## demicheleite-(Br) (BiSBr) [Pnma, orthorhombic], [010] axis strained uniaxially by +0.75%
r2SCAN+D3(BJ) results
directional harmonic mean hole mass ⟨1/m$_h$*⟩⁻¹: 0.811 m_e
energy relative to the unstrained structure: 0.240 meV per atom
longitudinal stress in uniaxial tension (+) or compression (−): 0.398 GPa